First-principles data

We ran HSE06 hybrid DFT on interstitial K in WO3 in P2_1/c and found that its minimum K–O interatomic distance in charge state +1 is 2.46 Å and its minimum K–O interatomic distance in charge state 0 is 2.48 Å. We ran rev-vdW-DF2 on an ordered monolayer of the carboxylic acid C13H10O2 (R-COOH → RCOO* + ½ H2, R = biphenyl-4-yl) on bare Mo(110) (3.58 molecules per nm², 1 per cell) (remark: this kind of calculation missed its lab check; such changes were mostly too negative; a carboxylate has bent over, and binds through its carbon too) and found that its change in work function after coating (Δφ) is -0.80 eV. When Al randomly substituted for Cu in Cu3Al in Pmmn (Cu-site fraction 8%, overall site fraction 6.2/100) is calculated with DFT (PBEsol), the closest Al···Al contact is 2.61 Å, the shortest Al–Cu distance is 2.45 Å and the closest Cu···Cu contact is 2.49 Å. We ran harmonic transition-state theory on rev-vdW-DF2 on the reaction Ir(hfac)(CO)2* → Ir(hfac)(CO)* + CO* on Ir(111) (hfac: hexafluoroacetylacetonate) (remark: this method missed its lab check on barriers) and found that its base-10 logarithm of the forward reaction rate constant in s⁻¹ at 200 °C is 9.6, its base-10 logarithm of the forward reaction rate constant in s⁻¹ at 300 °C is 10.3, its base-10 logarithm of the forward reaction rate constant in s⁻¹ at 400 °C is 10.7, its log10(k_rev/s⁻¹) at 300 °C, per site at unit coverages is 8.2 and its log₁₀ of the surface reaction probability per collision from the gas phase at 300 °C is 0.0. We ran r2SCAN+rVV10 on Ge-doped m-ZrO2 (space group P21/c), 6.25 cat.% Ge, with uncompensated O vacancies at 3.12% of O sites (σ = 0, single SQS configuration, Zr30Ge2O62) and found that its density ρ is 5.714 g cm⁻³ and its effective frequency of the polar lattice vibrations is 342 1/cm. We ran HSE06 on r2SCAN geometries on an O atom (bonded to 3 In and 1 Zn; 2.64 Å from the defect) at interstitial H (charge -1; as H on metal; nearest metals In at 1.8 Å, Zn at 2.1 Å, In at 2.8 Å, Ga at 3.1 Å and Zn at 3.3 Å) in amorphous InGaZnO4 (cooled at 270 K/ps) (remark: such values missed their lab check; a learned potential made the glass; usually not the lowest form at this charge; includes a lasting rearrangement of the glass) and found that its ¹⁷O NMR quadrupolar coupling parameter C_Q is -3.62 MHz. We ran CCSD(T)//ωB97X-D3(BJ) on the gas-phase dissociative ionization e⁻ + AlEt2 → AlEt⁺ + C2H5 + 2 e⁻ (remark: not checked against measurements) and found that its thermochemical threshold at 0 K is 9.19 eV. We ran HSE06-D3(BJ)//r2SCAN+rVV10 on the etch step (*O)SiF3 + H2O(g) → *OH + SiF3(OH)(g) (H2O breaking the last Si-O back bond; once the site has reacted with 2 HF) on α-cristobalite SiO2(101) with 4.9 single silanols per nm² (1.63 nm² cell) (remark: not checked against measurements) and found that its energy of adsorption before the reaction step (negative if bound) is -0.62 eV, its reaction energy ΔE = E(separated products) − E(separated reactants) is 0.23 eV, its reaction energy before product desorption, relative to the separated reactants is -0.30 eV and its desorption energy of the product molecule is 0.53 eV. When Ce-substituted Hf0.5Zr0.5O2 with the tetragonal P42/nmc structure and an Ce cation fraction of 3.12% (σ = 0, single SQS configuration, Zr16Hf15CeO64) is calculated with r2SCAN meta-GGA (remark: not checked against measurements), the mean high-frequency relative permittivity is 4.98. When a molecule of N2 occupying an interstice of the amorphous Ga2O3 network (void-adjacent sites (mean), Fermi energy at the CB minimum, w.r.t. N2 gas) is calculated with r2SCAN meta-GGA (remark: a learned potential made the glass; not checked against measurements; without dispersion), the formation energy in charge state 0 is 0.80 eV. When gaseous RuI3 (name: ruthenium triiodide) is calculated with ωB97M-V//ωB97X-D3(BJ), the Ru 4d weight in the hole orbital created by vertical ionization is 85 %, the Ru 5s weight in the hole orbital created by vertical ionization is 8 %, the I 5p weight in the hole orbital created by vertical ionization is 6 % and the RMS radius of the orbital vacated by vertical ionization is 1.2 Å. We ran HSE06 + one-dimensional multiphonon theory on As on the N site in beta-Si3N4 (3-fold Si-coordinated N site, mean distance 1.73 Å, total magnetic moment 1 μB for q = +1 and 0 μB for q = 0, metastable configuration for q = 0) (remark: one charge is never the lowest (negative U); other routes probably dominate; such values missed their lab check badly, and real capture can be far faster) and found that its hole trapping cross-section at 300 K, direct multiphonon mechanism, trap charge 0 before capture is 3.2e-20 cm², its hole trapping cross-section at 150 K, direct multiphonon mechanism, trap charge 0 before capture is 2.8e-20 cm², its hole trapping cross-section at 450 K, direct multiphonon mechanism, trap charge 0 before capture is 6.1e-20 cm², its hole trapping coefficient at 300 K via direct multiphonon emission, trap charge state 0 prior to capture is 3.7e-13 cm³/s and its activation energy of the hole capture cross section near 300 K for charge state 0 is 0.02 eV. When the gas-phase ion-pair formation e⁻ + AlMe2(CH2tBu) → AlMe(CH2tBu)⁺ + CH3⁻ + e⁻ is calculated with PBE0-D3(BJ)//ωB97X-D3(BJ) (remark: not checked against measurements), the thermochemical threshold at 0 K is 9.17 eV. We ran harmonic transition-state theory on r2SCAN+rVV10//rev-vdW-DF2 on the surface reaction chain-C6(ads) → CCCCC(ads) + C(ads) on Ru(10-15) (chain-C6: a chain of bare carbon atoms) (remark: the same calculation in rev-vdW-DF2 missed its lab check on barriers) and found that its base-10 logarithm of the forward reaction rate constant in s⁻¹ at 200 °C is 0.6, its base-10 logarithm of the forward reaction rate constant in s⁻¹ at 300 °C is 2.8, its base-10 logarithm of the forward reaction rate constant in s⁻¹ at 400 °C is 4.3 and its log10(k_rev/s⁻¹) at 300 °C, per site at unit coverages is 1.7. We ran r2SCAN on HSE06 geometries on a defect pair of the C vacancy and N on the C site in 4H-SiC (4H polytype, charge 0, spin 1/2, on the hexagonal site of C and the quasi-cubic site of C, about Cs symmetry, nucleus: N with 3 Si at 1.79 to 1.80 Å, part of the defect, 3.62 Å from the atom with the most spin) and found that its quadrupolar coupling constant C_Q for nitrogen-14 is -1.82 MHz and its N↑ − N↓ in the atom's Voronoi cell is -0.005 electrons. When a Cl atom (in Cl3Hf; bonded to Hf, and to La of the surface) of the adsorbed product of the step HfCl4 → HfCl3* + Cl* on pristine hexagonal La2O3(0001) (adsorption density 0.83 nm⁻²) is calculated with r2SCAN+rVV10 (remark: the product may have lower forms), the length of the Cl–Hf bond is 2.43 Å, the length of the Cl-La bond to the substrate is 3.02 Å and the height z (z = 0 at the top heavy atom of the adsorbate-free surface) is 2.2 Å. When Pca2₁ Hf0.5Zr0.5O2 with Ca on 6.25% and Nb on 12.5% of the cation sites (σ = 0, Hf13Zr13Nb4Ca2O64 SQS (one configuration), lowest path found for P reversal of 32 f.u., no constraint on the path) is calculated with r2SCAN+rVV10 (remark: not checked against measurements), the polarization switching barrier is 35.5 meV per formula unit. When MoO2Cl2 adsorbed on a full inhibitor layer of benzotriazole (bound by benzotriazole + OH* → C6H4N3* + H2O; 3.6 per nm²), less one molecule per cell, on amorphous Al2O3 with 7.2 OH per 100 Å² of surface (cell footprint 1.11 nm²) is calculated with HSE06-D3(BJ)//r2SCAN+rVV10 (remark: not checked against measurements; includes a rearrangement of the surface; one patch of a glass that a learned potential made; the slab has a lower form), the energy of molecular adsorption, with negative values meaning bound is -1.39 eV. We ran transition-state theory on RPBE//r2SCAN+rVV10 on the etch step (*Ge)2(*SiH)SiF + HF(g) → (*Ge)2SiF2 + *SiH2 (HF breaking the Si-Si dimer bond; Ge in place of two of the site's Si neighbours) on Si(100)-(2×1), with one H on each dimer atom (1.18 nm² cell) (remark: r2SCAN+rVV10 missed its lab check on barriers) and found that its log10 of the gas-surface reaction rate per open site in s⁻¹ at 1 Torr and 25 °C, gas phase as the initial state is -20.3, its log10 of the gas-surface reaction rate per open site in s⁻¹ at 1 Torr and 250 °C, gas phase as the initial state is -10.2 and its log10 of the gas-surface reaction rate per open site in s⁻¹ at 1 Torr and 600 °C, gas phase as the initial state is -4.7. We ran PBE0-D3(BJ)/SMD//B3LYP-D4 on Si–O bond scission by HF(aq) in the SiF3-OB(OH)2 cluster model of borosilicate glass (3 additional explicit H₂O, etchant at 1 mol L⁻¹, associative reaction path) (remark: this method missed its lab check) and found that its G_rel of the 4th TS (Si–O bond-breaking step, 25 °C, separated reactants as reference) is 15.6 kJ/mol and its relative free energy of the product complex (PC) at 25 °C, with the sum of the isolated reactants set to zero is -4.1 kJ/mol. When the initial uptake of bis(cyclopentadienyl)ruthenium after the inhibitor (dimethylamino)trimethylsilane (100 Pa; a full layer wherever it stays) on bare Cu(111) versus methylated amorphous SiO2 (a model of SiOCH), with 2.8 Si-CH3 and 1.4 OH per nm² (precursor at 10 Pa) is calculated with transition-state theory on optB88-vdW//r2SCAN+rVV10 (no better than guessing on published processes) (remark: r2SCAN+rVV10 missed its lab check on sticking probabilities; first steps on ideal surfaces, not a film's selectivity; one patch of a glass that a learned potential made; the slab may have a lower form; this approach missed its lab check on selectivity; uptake on Cu(111) may be too high), the log10 of the relative uptake rate on Cu(111) versus SiOCH at 150 °C is 17.7, the log10 of the relative uptake rate on Cu(111) versus SiOCH at 250 °C is 13.5 and the log10 of the relative uptake rate on Cu(111) versus SiOCH at 350 °C is 10.8. When the gas-phase reaction AlCl3(NMe3) → AlCl3 + NMe3 is calculated with a collision-limit estimate on ωB97M(2)//PBE0-D3(BJ) (remark: not checked against measurements), the upper-limit estimate of log10(k_∞ / s⁻¹) at T = 200 °C is -1.6, the upper-limit estimate of log10(k_∞ / s⁻¹) at T = 300 °C is 2.0 and the upper-limit estimate of log10(k_∞ / s⁻¹) at T = 400 °C is 4.5. We ran HSE06 hybrid DFT on substitutional Cu in diamond (C) (most stable configuration of each charge state) and found that its hydrostatic strain-induced shift in formation energy for charge state q = -2 at ΔV/V = -1.5%, with E_F at the valence band maximum is 430 meV, its hydrostatic strain-induced shift in formation energy for charge state q = -2 at ΔV/V = +1.5%, with E_F at the valence band maximum is -422 meV, its E_f(ε) − E_f(0) for charge state q = -2 with E_F at the VBM, biaxial strain ε = -2% in the (001) plane, most favorable orientation is 616 meV, its E_f(ε) − E_f(0) for charge state q = -2 with E_F at the VBM, biaxial strain ε = +2% in the (001) plane, most favorable orientation is -1707 meV, its change in defect formation energy at -1% strain under uniaxial stress along [110] for charge state -2, most favorable orientation, Fermi level at the VBM is 64 meV and its change in defect formation energy at +1% strain under uniaxial stress along [110] for charge state -2, most favorable orientation, Fermi level at the VBM is -428 meV. When an In atom (bonded to 4 O; 3.72 Å from the defect) at interstitial H (charge -1; as H on metal; nearest metals In at 1.9 Å, In at 2.0 Å, In at 3.2 Å, In at 3.4 Å and In at 3.5 Å) in a-In-Ga-O (cation ratio In:Ga = 3:1) is calculated with LAK on r2SCAN geometries (remark: such values missed their lab check, which had only other elements; a learned potential made the glass; usually not the lowest form at this charge), the ¹¹⁵In quadrupolar coupling constant C_Q is -344 MHz. When a free-standing (100) film of 8 cation layers cut from antipolar orthorhombic (Pbca) Hf0.5Zr0.5O2 (indexed on a 10.0 × 5.2 × 5.1 Å cell, Hf and Zr in alternate planes, bare) is calculated with r2SCAN+rVV10 (remark: not checked against measurements), the mean cation Bader charge Q_B in cation layer 1 from the surface, averaged over the upper and lower faces is 2.58 e, the mean cation Bader charge Q_B in cation layer 2 from the surface, averaged over the upper and lower faces is 2.66 e, the mean cation Bader charge Q_B in cation layer 3 from the surface, averaged over the upper and lower faces is 2.67 e and the mean cation Bader charge Q_B in cation layer 4 from the surface, averaged over the upper and lower faces is 2.67 e. We ran transition-state theory on RPBE with r2SCAN+rVV10's prefactor on an individual iridium atom adsorbed on the (111) surface of copper under an equibiaxial compressive strain of 1.5% (remark: not checked against measurements; only a scale, as the barrier is under 3 kT) and found that its jump rate per path along the easiest diffusion direction at 100 °C is 1.2e+11 s⁻¹, its jump rate per path along the easiest diffusion direction at 250 °C is 2.7e+11 s⁻¹ and its jump rate per path along the easiest diffusion direction at 400 °C is 4.2e+11 s⁻¹. We ran r2SCAN meta-GGA on an O atom (bonded to 1 In, 1 Ga and 2 Zn; to 1 Ga and 2 Zn without the defect; 3.72 Å from the defect) at interstitial H (charge +1; as a hydroxyl; nearest metals Zn at 2.3 Å, Zn at 2.6 Å, Zn at 2.6 Å, In at 2.7 Å and In at 2.8 Å) in a-In–Ga–Zn–O with cation ratio In:Ga:Zn = 1:1:2 (remark: such values missed their lab check; a learned potential made the glass) and found that its ¹⁷O NMR quadrupolar coupling parameter C_Q is -2.72 MHz and its asymmetry η_Q of the quadrupole coupling tensor is 0.66. When adsorbed cyclo[CH(SiI)CHCHCHCH] on the Si-terminated Mo3Si(110) surface is calculated with r2SCAN+rVV10//rev-vdW-DF2 (remark: the same calculation in rev-vdW-DF2 missed its lab check), the ΔE_form (ref. HI(g), SiH4(g), CH4(g), H2(g)) is 4.21 eV. We ran HSE06 (partly with r2SCAN force constants) + T-matrix and Boltzmann transport on P on the Ga site in zinc-blende GaAs (charge state +2, free-carrier scattering neglected, defect concentration 1 × 10²⁰ cm⁻³, T = 300 K, RTA) (remark: the same calculation in r2SCAN missed its lab check on dopants that give free carriers; the defect's scattering is probably a little low) and found that its frequency below which phonons contribute 50% of κ_L is 1.5 THz and its phonon mean free path at 50% cumulative thermal conductivity is 300 nm. We ran r2SCAN ΔSCF on an O atom (of a hydroxyl; neighbours Zn at 1.97 Å (which has 4 O), Ga at 2.18 Å (5 O), In at 2.26 Å (6 O); H at 1.009 Å; 1.01 Å from the defect) at interstitial H (charge -1; as a hydroxyl; nearest metals Ga at 2.4 Å, Zn at 2.5 Å, Zn at 2.5 Å, In at 2.5 Å and Zn at 2.6 Å) in a-In–Ga–Zn–O with cation ratio In:Ga:Zn = 2:1:3 (remark: a learned potential made the glass; it may ionize in a larger cell; metals trap two of the electrons, and in HSE06 such forms are almost never as stable as charge +1; includes a lasting rearrangement of the glass; without the cell's charged background, about 0.2 eV higher per unit of positive charge) and found that its E_B(O 1s) − ⟨E_B(O 1s, defect-free film)⟩ is 0.93 eV. When the gas-phase dissociation IrCl(PF3) → IrCl + PF3 is calculated with ωB97M-V//ωB97X-D3(BJ) (remark: not checked against measurements), the BDE(0 K) is 2.24 eV. When the nitrogen-on-oxygen substitutional defect in amorphous indium-gallium-zinc oxide (In:Ga:Zn molar ratio of 5:1:6) (averaged over sites) is calculated with HISS (remark: a learned potential made the glass; not checked against measurements, and a related check on crystals missed; a single hole may be bound too weakly), the (+1/0) thermodynamic transition level below the conduction band edge is 1.02 eV, the (0/-1) thermodynamic transition level below the conduction band edge is 0.79 eV, the (+1/0) thermodynamic transition level above the valence band edge is 2.01 eV and the (0/-1) thermodynamic transition level above the valence band edge is 2.24 eV.